First-principles data

r2SCAN+rVV10 gives La4Pd3Te8 (P-4m2) a formation enthalpy of -1.32 eV atom⁻¹.
r2SCAN gives CaCo₂Zn₉ (I4₁/amd, #141) a formation enthalpy of -0.13 eV atom⁻¹.
r2SCAN+U predicts that Tl₃NiMn₂F₉ (P-3m1, #164) has a formation enthalpy of -2.45 eV atom⁻¹.
r2SCAN+rVV10 gives Sr₂PdAu₃Bi₄ (P-4m2, #115) a formation enthalpy of -0.49 eV atom⁻¹.
r2SCAN+U predicts that β-Na₂CuP₂O₇ has a formation enthalpy of -2.26 eV atom⁻¹.
r2SCAN gives Cu₅Zn (C2/m, #12) a formation enthalpy of -0.05 eV atom⁻¹.
r2SCAN gives Sc₃Mg₃Zn₂ (R3m, #160) a formation enthalpy of -0.16 eV atom⁻¹.
r2SCAN predicts that monoclinic GeO₂ (P2₁/c, #14) has a formation enthalpy of -1.79 eV atom⁻¹. Experimentally, GeO2 (amorphous) has a formation enthalpy of -128.3 kcal/mol, or -1.855 eV/atom (298 K, glass).
r2SCAN gives Y2Ir3Si4 (Cmce) a formation enthalpy of -1.00 eV atom⁻¹.
r2SCAN predicts that MgSnO₃ (Pnma, #62) has a formation enthalpy of -2.24 eV atom⁻¹.
r2SCAN+rVV10 predicts that (NO)(BrF₄) (I4cm, #108) has a formation enthalpy of -0.82 eV atom⁻¹.
r2SCAN predicts that LaPdCu4 (P-6m2) has a formation enthalpy of -0.28 eV atom⁻¹.
r2SCAN+rVV10 predicts that FrRbNaSb (P-3m1, #164) has a formation enthalpy of -0.53 eV atom⁻¹.
r2SCAN gives ScPt2Zn2Ga2 (R-3m) a formation enthalpy of -0.72 eV atom⁻¹.
r2SCAN predicts that Y₅Ru₂O₁₂ (C2/m, #12) has a formation enthalpy of -2.98 eV atom⁻¹.
r2SCAN+rVV10 gives KCe₂CuSe₄ (Cmcm, #63) a formation enthalpy of -1.75 eV atom⁻¹.
r2SCAN gives YNi₄Ga₆ (P-6m2, #187) a formation enthalpy of -0.47 eV atom⁻¹.
r2SCAN gives SrRhGa₃ (P6₃/mmc, #194) a formation enthalpy of -0.54 eV atom⁻¹.
r2SCAN+U predicts that Ag₂CuP₂O₇ (C2/c, #15) has a formation enthalpy of -1.70 eV atom⁻¹.
r2SCAN+rVV10 predicts that C20H12N4S2Se2 (P21/c) has a formation enthalpy of 0.10 eV atom⁻¹.
r2SCAN+rVV10 predicts that Tl₃SeBr (C2/m, #12) has a formation enthalpy of -0.58 eV atom⁻¹.
r2SCAN gives MgIrPdAl (F-43m, #216) a formation enthalpy of -0.79 eV atom⁻¹.
r2SCAN+rVV10 gives La₆FeBi₂ (Fm-3m, #225) a formation enthalpy of -0.53 eV atom⁻¹.
r2SCAN gives Au₄InGe (C2/m, #12) a formation enthalpy of -0.03 eV atom⁻¹.